We ran LAK ΔSCF on r²SCAN geometries on an O atom (of a hydroxyl; neighbours Zn at 2.04 Å (which has 4 O), Zn at 2.06 Å (4 O), In at 2.47 Å (6 O); H at 0.989 Å; 0.99 Å from the defect) at interstitial H (charge +1; as a hydroxyl; nearest metals Zn at 2.4 Å, Zn at 2.4 Å, Zn at 2.5 Å, In at 2.7 Å and Zn at 2.7 Å) in amorphous indium zinc oxide with an atomic In:Zn ratio of 1:5 (remark: a learned potential made the glass; without the cell's charged background, about 0.2 eV higher per unit of positive charge) and found that its ΔEB(O 1s) with respect to the pristine-film O average is 1.31 eV. We ran r²SCAN ΔSCF on r²SCAN+rVV10 geometries on a C atom (bonded to 3 H and C) of intact adsorbed HNEtMe on bare Cu(111) (coverage 1.14 per nm²) (remark: its lab check passed, but had no case like this; the hole is probably overscreened in this small cell) and found that its C 1s BE (vs. EF, one-point calibration to experiment) is 284.93 eV.